Computed values

Compound & Space group & System & Functional & Density of states within about 0.2 eV of the Fermi level [states/eV per atom] \\
\hline
Y3C & - & (11-20) film, about 7 Å thick, with Lu for the outermost Y & HSE06 & 0.509 \\
HfTaB$_4$ (hafnium tantalum boride) & P6/mmm, no. 191 & (11$\bar{2}$0) surface plane, 4.7 Å thick film & PBEsol & 0.427 \\
Co$_4$CuSe$_8$ (cobalt copper selenide) & F$\bar{4}$3m, no. 216 & (001) surface plane, 9.8 Å thick film & PBEsol & 0.715 \\
Ru$_2$LaGeP(100) surface & I4mm, no. 107 & 8.3 Å thick film & r2SCAN & 0.505 \\
Ag$_6$InAl intermetallic & R$\bar{3}$, no. 148 & - & r2SCAN & 0.231 \\
Au3Ag8 & - & (100) film, about 9 Å thick ({510} on the underlying cubic axes), with Pd for the outermost Ag & PBEsol & 0.306 \\
Ti$_3$Mo$_3$Al$_2$ intermetallic & R32, no. 155 & (10$\bar{1}$0) surface plane, 4.1 Å thick film & PBEsol & 1.050 \\
NbPt$_3$ intermetallic & - & slab model of the (100) surface, about 9 Å thick, with nickel in place of the outermost platinum & HSE03 & 0.538 \\